| formula | symmetry | case | functional | remark | Seebeck coefficient at 600 K and a carrier concentration of 1e+18 cm⁻³ [uV/K] | Seebeck coefficient at 600 K and a carrier concentration of 1e+19 cm⁻³ [uV/K] | Seebeck coefficient at 600 K and a carrier concentration of 1e+20 cm⁻³ [uV/K] | Seebeck coefficient at 600 K and a carrier concentration of 1e+21 cm⁻³ [uV/K] |
|---|---|---|---|---|---|---|---|---|
| rubidium hexafluorobromate | R3̄m | mobile holes (h⁺) | r2SCAN with spin–orbit coupling | The holes are so heavy that they may hop rather than move in bands, which the calculation assumes | 822 | 623 | 425 | 226 |